DFT results

crystal	space group	case	method	result
tetragonal BaB$_{2}$S$_{4}$	I422	temperature: 300	r2SCAN+rVV10	κ$_{L}$ along the highest-κ direction at 300 K (r2SCAN, BTE) 20.59 W m⁻¹ K⁻¹; lattice thermal conductivity along the least conductive direction at 300 K (dispersion-corrected r2SCAN) 3.19 W m⁻¹ K⁻¹; κ$_{L}$,max/κ$_{L}$,min (r2SCAN+vdW, 300 K) 6.5; isotopically pure average lattice thermal conductivity at 300 K (r2SCAN, BTE) 9.27 W m⁻¹ K⁻¹; mean phonon Γ/ω (r2SCAN+vdW, 300 K) 1.5 %; relative coherence contribution to the lattice thermal conductivity at 300 K (BTE, r2SCAN) 2 %
xenotime-type lutetium phosphate	-	temperature: 300	r²SCAN	κ$_{L}$ along the highest-κ direction at 300 K (r2SCAN, BTE) 18.45 W m⁻¹ K⁻¹; isotopically pure average lattice thermal conductivity at 300 K (r2SCAN, BTE) 15.62 W m⁻¹ K⁻¹; τ$_{4ph}$⁻¹/τ$_{tot}$⁻¹ for heat-carrying modes (r2SCAN-BTE, T = 300 K) 5 %; MFP below which phonons contribute 50% of κ$_{lat}$ at 300 K (r²SCAN, BTE) 83.9 nm
tetragonal cesium uranium oxide (Cs$_{4}$UO$_{5}$)	I4	temperature: 300	r²SCAN	κ$_{L}$ along the highest-κ direction at 300 K (r2SCAN, BTE) 1.23 W m⁻¹ K⁻¹; smallest eigenvalue of the κ$_{L}$ tensor at 300 K (r2SCAN-BTE) 1.19 W m⁻¹ K⁻¹; ratio of maximum to minimum directional lattice thermal conductivity at 300 K from the Boltzmann transport equation with the r2SCAN functional 1.03; isotopically pure average lattice thermal conductivity at 300 K (r2SCAN, BTE) 1.21 W m⁻¹ K⁻¹; r2SCAN average phonon linewidth-to-frequency ratio at 300 K 4.9 %; relative coherence contribution to the lattice thermal conductivity at 300 K (r2SCAN) 10 %
monoclinic cesium bismuth telluride (CsBi$_{5}$Te$_{8}$)	C2/m	temperature: 300	r2SCAN+rVV10	κ$_{L}$ along the highest-κ direction at 300 K (r2SCAN, BTE) 0.72 W m⁻¹ K⁻¹; smallest eigenvalue of the κ$_{L}$ tensor at 300 K (r2SCAN-BTE) 0.30 W m⁻¹ K⁻¹; ratio of maximum to minimum directional lattice thermal conductivity at 300 K from the Boltzmann transport equation with the r2SCAN functional 2.43; isotopically pure average lattice thermal conductivity at 300 K (r2SCAN, BTE) 0.49 W m⁻¹ K⁻¹; mean phonon Γ/ω (r2SCAN+vdW, 300 K) 5.0 %; proportion of κ$_{lat}$ due to interband phonon tunnelling at 300 K (r2SCAN with vdW interactions) 29 %